PBEsol+SOC run on ReNCl in P4/nmm (remark: doubtful) finished: DOS within ~0.2 eV of EF = 0.864 states/eV per atom, largest on-site spin moment = 0.046 μB
r²SCAN run on PdAu₂Sn₄ in R3̄m, no. 166 finished: DOS within ~0.2 eV of EF = 0.401 states/eV per atom